Simulation summary

A Sc dopant on a Zn site in monoclinic ZnWO<sub>4</sub> (P2/c) (1 in 4) was studied in optB88-vdW, where its net spin magnetisation per cell equals 0.988 Bohr magnetons and its maximum local spin moment equals 0.490 Bohr magnetons.
scheelite-type NaReO<sub>4</sub>(101) (9.8 Å film) was studied in SCAN (remark: doubtful: it includes the strain energy of another functional's geometry), where its surface energy equals 0.24 J/m2.